Simulation summary

DFT-r2SCAN run on Mg5ZnS2Te4 in P3m1, no. 156 finished: lowest optical-branch frequency at the BZ center (negative for an imaginary mode) = 24.69 cm-1
r²SCAN+SOC run on K3RbAu2P2 in Pm finished: average volume per atom = 28.8 Å^3/atom
DFT-r2SCAN run on LaPtCu4 in P-6m2 finished: average volume per atom = 16.2 Å^3/atom
DFT-HSE06 run on AlB2-type NbB2 in P6/mmm, +1.2% shear strain between [11-20] and [0001] (remark: without LO-TO splitting) finished: highest Γ-point phonon frequency = 817 cm-1
DFT-r2SCAN run on CdZn2Se3 (cadmium zinc selenide) in Imm2, no. 44, at 2 gigapascals finished: a-axis lattice constant = 4.049 Å, unit-cell parameter b = 12.21 Å, lattice constant c = 5.787 Å, density = 5.572 g/cc, avg. NN distance r_NN = 2.459 Å, distance from selenium to the closest atom in its first coordination shell = 2.426 Å
DFT-r2SCAN run on CaAuAs (calcium gold arsenide) in P-6m2, no. 187, uniaxial strain ∥ [1-100]: +4.5%, transverse dimensions constant finished: lowest optical-branch frequency at the BZ center (negative for an imaginary mode) = 39.94 cm-1
DFT-r2SCAN run on MgHg2Zn3Se6 (magnesium mercury zinc selenide) in P3m1, no. 156 (remark: without LO-TO splitting) finished: highest Γ-point phonon frequency = 313 cm-1
MEAM (force field) run on Cu3Au-type PtNi3, +0.5% (001) biaxial strain finished: lowest optical-branch frequency at the BZ center (negative for an imaginary mode) = 158.6 cm-1
DFT-r2SCAN run on AlB4N5 in I-4, no. 82, +4.5% (001) biaxial strain finished: computed band gap = 3.80 eV
DFT-r2SCAN run on MgHg2ZnSe4 in R3m finished: a-axis lattice constant = 4.236 Å, lattice constant c = 41.59 Å, density = 6.220 g/cc, avg. NN distance r_NN = 2.557 Å, distance from magnesium to the closest atom in its first coordination shell = 2.572 Å, maximum first-shell Mg–neighbour separation r_max = 2.572 Å
DFT-HSE06 run on Ba2La2NaAgS6 in Amm2, no. 38 finished: mean separation ⟨d⟩ between sodium and its 4 closest neighbors = 2.600 Å
DFT-r2SCAN run on In2Ga2PAs3 in P3m1, no. 156 finished: average volume per atom = 24.9 Å^3/atom